bixbyite indium oxide [Ia-3], Li atom occupying an In lattice site (Li_In), charge -1, spin 1/2, on the In site with 6 O at a mean 2.19 Å, about C1 symmetry, nucleus: O with 1 Li at 2.09 Å and 3 In at 2.15 to 2.18 Å, 2.92 Å from the atom with the most spin
functional: r²SCAN on HSE06 geometries
remark: this charge is never the stable one
e²qQ/h for ¹⁷O: 2.72 MHz
N↑ − N↓ in the atom's Voronoi cell: 0.057 electrons

ferroelectric orthorhombic hafnium oxide, Si atom occupying a Hf lattice site (Si_Hf), charge +1, spin 1/2, about C1 symmetry, nucleus: O with 1 Si at 1.78 Å and 2 Hf at 2.48 to 2.72 Å, with the most spin
functional: r²SCAN on HSE06 geometries
remark: the electron may be partly the host's own
e²qQ/h for ¹⁷O: -9.91 MHz
N↑ − N↓ in the atom's Voronoi cell: 0.674 electrons

alpha-quartz silica [P3221], interstitial Pt (Pt_i), charge +1, spin 1/2, about C2 symmetry, nucleus: O with 2 Si at 1.63 to 1.64 Å, 2.52 Å from the atom with the most spin, mean of 2 alike
functional: r²SCAN on HSE06 geometries
e²qQ/h for ¹⁷O: -5.05 MHz
N↑ − N↓ in the atom's Voronoi cell: 0.063 electrons

monoclinic ZrO2 [P21/c], Ti on Zr's site, charge +1, spin 1/2, about C1 symmetry, nucleus: O with 3 Zr at 2.05 to 2.14 Å, 2.74 Å from the atom with the most spin
functional: r²SCAN on HSE06 geometries
remark: a lower, rearranged state exists
e²qQ/h for ¹⁷O: -0.60 MHz
N↑ − N↓ in the atom's Voronoi cell: 0.032 electrons

alpha-alumina, P atom occupying an Al lattice site (P_Al), charge -1, spin 1/2, about C3 symmetry, nucleus: O with 4 Al at 1.87 to 1.98 Å, 2.9 Å from the atom with the most spin, mean of 3 alike
functional: r²SCAN on HSE06 geometries
e²qQ/h for ¹⁷O: 2.22 MHz
N↑ − N↓ in the atom's Voronoi cell: 0.029 electrons